First-principles data

ordered Hf0.5Zr0.5NbO4 in I-42m
functional: DFT (PBE)
remark: doubtful
density of states N(E) averaged over approximately EF ± 0.4 eV: 0.508 states/eV per atom

SnPbGe2 in P-4m2
functional: PBE+D3(BJ)
density of states N(E) averaged over approximately EF ± 0.4 eV: 0.134 states/eV per atom

CsScBr2Cl in P4/mmm
functional: DFT (PBEsol)
density of states N(E) averaged over approximately EF ± 0.4 eV: 0.523 states/eV per atom
polycrystalline shear modulus in the Voigt-Reuss-Hill approximation: 18.67 GPa
aggregate Young's modulus Y (VRH): 47.45 GPa
max. Γ phonon freq. (computed cell): 300.1 1/cm

Th2Ni17 in P63/mmc, neutral Ni vacancy (14-fold site), 38-atom cell
functional: r2SCAN meta-GGA
density of states N(E) averaged over approximately EF ± 0.4 eV: 1.041 states/eV per atom
electron spin polarization in an energy window around EF: -61.25 %
cell spin magnetic moment: 14.51 μ_B
largest on-site spin moment: 0.711 μ_B

Zr4WC5 in R-3m
functional: WC
density of states N(E) averaged over approximately EF ± 0.4 eV: 0.248 states/eV per atom

Li4PtPdGa2 in R3m, Ga_Pt⁰, calculated in a cell of 32 atoms
functional: DFT-LDA
density of states N(E) averaged over approximately EF ± 0.4 eV: 0.329 states/eV per atom

MnRhP4 in P2/m, neutral O interstitial, 24-atom cell
functional: DFT (PBE)
remark: doubtful
density of states N(E) averaged over approximately EF ± 0.4 eV: 0.344 states/eV per atom

ordered Sr0.2Ca0.8 in I4/m
functional: DFT (PBE)
remark: doubtful: the average over energy may be far from the value at the Fermi level itself, and can even change the other way
density of states N(E) averaged over approximately EF ± 0.4 eV: 1.204 states/eV per atom